First-principles data

CrWO4 [C2/m] | PBE | magnetic moment per atom 0.0 μB per atom
MoGaGe (molybdenum gallium germanide) [P3₂12, #153] | r²SCAN | magnetic moment per atom 0.0 μB per atom
rock-salt RbI [Fm-3m] | PBE | magnetic moment per atom 0.0 μB per atom
Cd₂FeO₄ (cadmium iron oxide) [C2/c, #15] | r2SCAN+U | magnetic moment per atom 0.0 μB per atom
Lu3Sb5O12 [I-43m] | r2SCANh | magnetic moment per atom 0.0 μB per atom
MnO(SO₄) [C2/c, #15] | PBE | magnetic moment per atom 0.0 μB per atom
PBr₄Cl₅ [P1, #1] | r2SCAN+D4 | magnetic moment per atom 0.0 μB per atom
NiVO₃ (nickel vanadium oxide) [Cmcm, #63] | r²SCAN | magnetic moment per atom 0.0 μB per atom